Calculated properties

bare AlN (10-10) substrate, surface Al atom (bonded to 3 N, and to Cl of the adsorbate; level with the adsorbate-free surface's top heavy atom) beside reacted SiH2Cl2 (split into ClH2Si (on Al and N) and Cl (on Al)), coverage 1.08 per nm² / r2SCAN ΔSCF on r2SCAN+rVV10 geometries (remark: its lab check passed, but had no case like this; other products may be lower) / Al 2p3/2 binding energy shift relative to the substrate peak 1.26 eV / initial-state component of the Al 2p3/2 binding energy shift with respect to the substrate line 1.08 eV / Al 2p3/2 core-level shift from the substrate line (final-state part only) 0.18 eV
the reaction SiHF3* → SiF3* + H* on Mo(111) / rev-vdW-DF2 (remark: not checked against measurements) / ΔE of reaction with adsorbates at infinite separation -1.92 eV
amorphous SiO2 with a surface OH density of 4.1 nm⁻², band of the antisymmetric Si-O stretch of O bonded to two Si (mixed with the rock of CH3 bonded to N; one mode per cell) at the reacting site after the step O-H* + SiMe3(NMe2) → O-SiMe2(NMe2)* + CH4, 1.5 nm² cell / rev-vdW-DF2 (remark: not checked against measurements; one small patch, and a learned potential made the glass; the product may have lower forms) / infrared intensity I⊥ (per cell, field perpendicular to the surface plane) 240 km/mol
amorphous In-Ga-Zn oxide (In:Ga:Zn = 2:1:1), In atom (bonded to 4 O and 1 H; to 5 O without the defect; 2.17 Å from the defect) at an O vacancy holding one H (charge +1; as H on metal; the missing O was bonded to 3 In and 1 Zn; nearest metals Zn at 1.9 Å, In at 2.2 Å, In at 2.4 Å, In at 2.6 Å and In at 3.5 Å) / LAK on r2SCAN geometries (remark: such values missed their lab check, which had only other elements; a learned potential made the glass) / ¹¹⁵In quadrupolar coupling constant C_Q 396 MHz
amorphous InGaZnO4, nearest metal to an H on metal at interstitial H (charge -1) / HSE06 ΔSCF on r2SCAN geometries (remark: not checked against measurements; a learned potential made the glass; without the cell's charged background, about 0.2 eV higher per unit of positive charge; some sites include a lasting rearrangement of the glass; most sites probably have a lower form) / In 3d XPS binding-energy shift from the element's average in the defect-free film (mean over 16 In-occupied sites) -0.07 eV / In 3d BE shift vs. the defect-free film's In mean (lowest of 16 In sites) -0.53 eV / ΔBE(In 3d) relative to the In mean in the defect-free film (max of 16 In sites) 0.24 eV / relative In 3d binding energy (In mean in the defect-free film set to zero), mean across the 8 sites with 4 O + 1 H coordination 0.02 eV / relative In 3d binding energy (In mean in the defect-free film set to zero), mean across the 8 sites with 5 O + 1 H coordination -0.16 eV / Zn 2p XPS binding-energy shift from the element's average in the defect-free film (mean over 30 Zn-occupied sites) -0.06 eV
beta-Si3N4 (P63/m), Ti_{Si}-H_{i}, charge 0, Cs symmetry, local vibrational mode: the 3rd highest of 3, mostly of atoms other than the defect's H, in a phonon gap / r2SCAN (remark: its lab check passed, but had no case like this) / change in harmonic vibrational frequency upon ¹⁵N labeling of one ¹⁴N located 1.03 Å from the H of the defect -13.2 cm-1
alpha-Al2O3 (R-3c), Br on O's site, net spin 0 μB at charge +5 and 1 μB at charge +4 / HSE06 (remark: it has rearranged away from the named sites; one charge is never the lowest (negative U); an unsure charge correction; such values missed their lab check) / spectral width of the emission at T = 0 K (e⁻ capture, initial q = +5) 0.71 eV
an isolated pair of neutral O and I atoms, lowest electronic state found, head-on collision, by centre-of-mass energy / scalar-relativistic LDA (remark: not checked against measurements) / closest-approach distance at 1 eV 1.450 angstrom / closest-approach distance at 3 eV 1.403 angstrom / closest-approach distance at 10 eV 1.296 angstrom / closest-approach distance at 30 eV 1.142 angstrom / closest-approach distance at 100 eV 0.925 angstrom / closest-approach distance at 300 eV 0.691 angstrom
gaseous SiI2, 10 Pa in 100 Pa of N2 / unimolecular rate theory on ωB97M-V//PBE0-D3(BJ) (remark: this method missed its lab check on main-group rates) / log k upper limit (base 10, k in s⁻¹) for total one-step unimolecular decomposition at 100 °C -26.9 / log k upper limit (base 10, k in s⁻¹) for total one-step unimolecular decomposition at 200 °C -19.2 / log k upper limit (base 10, k in s⁻¹) for total one-step unimolecular decomposition at 300 °C -14.3 / log k upper limit (base 10, k in s⁻¹) for total one-step unimolecular decomposition at 400 °C -10.9
aqueous conversion of [Mn(C2H8N2)(H2O)4]²⁺ (octahedral, sextet, ligand bound by 2 amine N) to [Mn(C2H8N2)(H2O)3]²⁺ (trigonal bipyramidal, sextet, ligand bound by 2 amine N), balanced by liquid water; ligand, in any protonation state: ethylenediamine / ωB97M-V/SMD//B3LYP-D4 with no outer waters (remark: not checked against measurements) / standard free energy change ΔG° at 25 °C 15.8 kJ mol⁻¹
w-GaN:Lu with Lu at 33.3% of cation sites, stress-free, one quasi-random Ga32Lu16N48 cell, uniform polarization reversal through the layered hexagonal structure / r2SCAN+rVV10 (remark: not checked against measurements) / polarization switching barrier 237.1 meV per formula unit / energy difference between the reversed and initial states at fixed dopant positions 1.5 meV per formula unit / spontaneous polarisation along c, taken as half the switched charge 111.4 μC/cm2
clean (100) surface of TiN, reaction Ru(EtCp)2 → C14H17Ru* + H* (by C-H scission, on the surface's metal atoms; Ru(EtCp)2 = bis(ethylcyclopentadienyl)ruthenium) at a full inhibitor layer of pivalic acid (bound by tBuCOOH → C5H9O2* + ½ H2; 3.9 per nm²), 1.78 nm² cell / optB88-vdW//r2SCAN+rVV10 (remark: not checked against measurements; from a constrained structure, not a true saddle; its electronic state is in doubt; the reference layer relaxed to a lower form) / reaction barrier from the adsorbed state 3.16 eV